First-principles data

DFT-HSE06 gives a (10-10) slab of Mg3Y3Au2Cu (P-62m, no. 189) (13.0 Å film) a work function Φ of 3.20 eV.

DFT-PBEsol predicts that Hf4Pt2NiPdGe4 (Cm) has a V/N of 18.2 A^3/atom.

DFT-PBEsol gives Rb2AuCl (R-3m, no. 166) a formation energy per atom of -1.01 eV per atom.

DFT-HSE06 gives S substituting for N (site 1 of 6) in Y2Sc3AlN6 (Pm) (1 in 12) a theoretical widest DOS gap near the Fermi level EF of 1.198 eV and a theoretical occupied-unoccupied gap of 0.000 eV.

DFT-HSE06 gives a (110) slab of PtGaGe (F-43m, no. 216) (6.3 Å film) (remark: doubtful) a N(E) within ~0.2 eV of EF of 0.285 states/eV per atom.

DFT (LDA) predicts that CrMn2Si (Fm-3m) has a N(E) within ~0.2 eV of EF of 0.864 states/eV per atom and a mean carrier speed at the Fermi energy of 2.240 10⁵ m/s.

PBEsol+DMFT predicts that RuCo2Ga4 (I4/mmm) has a maximum PM-phase persistent d-shell moment of 0.211 μB, a maximum instantaneous local moment of a d shell of 1.416 μB and a quasiparticle mass renormalization of 1.435.

SevenNet-l3i5 (machine-learned potential) gives a nickel atom occupying a zinc lattice site (Ni_Zn) (next to 1 W, 5 Zn and 8 Zr) in Zr4WZn3 (P4/mmm, no. 123) (1 in 12) (remark: doubtful: it relaxed to a cell whose proportions differ from the given one's by over 8%) a substitution energy E_sub of 0.02 eV.

DFT (LDA) gives L12 TiPd3 (remark: doubtful: the average over energy may be far from the value at the Fermi level itself, and can even change the other way) a N(E) within ~0.4 eV of EF of 0.916 states/eV per atom.

SevenNet-0+D3(BJ) (machine-learned potential) gives a neutral K vacancy in KH (Fm-3m) (32-atom cell, K-rich) an E_f of 1.90 eV.

HSEsol gives a zirconium atom occupying a hafnium lattice site (Zr_Hf) (9-fold site) in Hf3Ni2Ge3 (Cmcm, no. 63) (16.7% Zr) a N(E) within ~0.4 eV of EF of 0.362 states/eV per atom.

DFT-PBEsol predicts that a neutral Mn vacancy in Mn2Cr3AlSe8 (R-3m) (28-atom cell, from the pure elements) has an E_f of 0.78 eV.

DFT-HSE06 gives Sc6AlN7 (C2/m, no. 12) a formation energy per atom of -1.93 eV per atom.

r2SCAN-L predicts that Ir8SeO15 (R3, no. 146) has a N(E) within ~0.4 eV of EF of 0.582 states/eV per atom.

DFT-PBEsol predicts that a (100) slab of WSi2C3 (I-4m2, no. 119) (7.8 Å film) has a work function Φ of 4.98 eV.

DFT-HSE06 predicts that the (110) surface of TiAgAl2 (P4mm) (10.5 Å film) has a N(E) within ~0.2 eV of EF of 0.422 states/eV per atom.